Simulation summary

When Heusler Ru2TiSn is calculated with r2SCAN + spin-orbit coupling (remark: The undoped crystal's own electrons and holes change the coefficient by 10 μV/K or more up to 10¹⁹ per cm³ at 300 K, up to 10¹⁹ at 600 K and up to 10²⁰ at 900 K, and the second set's often at heavier doping and lower temperature too. Those values hang on the gap, and on giving electrons and holes the same relaxation time. HSE06 gives these bands a gap of 0.66 eV), the intrinsic carrier concentration at 300 K is 2.8e+18 per cm³, the intrinsic carrier concentration at 600 K is 3.1e+19 per cm³ and the intrinsic carrier concentration at 900 K is 9e+19 per cm³.

We ran HSE06 + spin-orbit coupling on orthorhombic Na2AgSb (Cmcm, no. 63) and found that its intrinsic carrier concentration at 600 K is 2.6e+15 per cm³ and its intrinsic carrier concentration at 900 K is 1.6e+17 per cm³.

When orthorhombic Ba2PdO3 (Immm, no. 71) is calculated with HSE06 + spin-orbit coupling, the intrinsic carrier concentration at 900 K is 6.9e+15 per cm³.

When hexagonal ScCuGe (P-62m, no. 189) is calculated with r2SCAN + spin-orbit coupling (remark: The undoped crystal's own electrons and holes change the coefficient by 10 μV/K or more up to 10²¹ per cm³ at 300 K, up to 10²¹ at 600 K and up to 10²¹ at 900 K, and the second set's often at heavier doping and lower temperature too. Those values, of which some even have their sign reversed, hang on the overlap, and on giving electrons and holes the same relaxation time. r2SCAN can close a real gap. HSE06 gives these bands no gap), the intrinsic carrier concentration at 300 K is 6.4e+20 per cm³, the intrinsic carrier concentration at 600 K is 7e+20 per cm³ and the intrinsic carrier concentration at 900 K is 8e+20 per cm³.